Simulation summary

rSCAN gives a Hf_Ti center in cubic Al16Rh7Ti6 (Fm-3m) (1 in 6) a near-Fermi-level density of states (DOS, window half-width ≈ 0.4 eV) of 0.524 states/eV per atom.
hybrid DFT (HSE06) predicts that a Zr_Yb center in trigonal TlPdYb (P31m) (1 in 9) (remark: doubtful) has a near-Fermi-level density of states (DOS, window half-width ≈ 0.4 eV) of 0.452 states/eV per atom.
r²SCAN+SOC predicts that an Al_Zn center in tetragonal ZnCuY2As2O2 (P-4m2) (1 in 4) has a near-Fermi-level density of states (DOS, window half-width ≈ 0.4 eV) of 0.178 states/eV per atom.
HISS gives Sr substituting for Ba in BaPtPdAl2 (Cmme) (1 in 6) a near-Fermi-level density of states (DOS, window half-width ≈ 0.4 eV) of 0.458 states/eV per atom.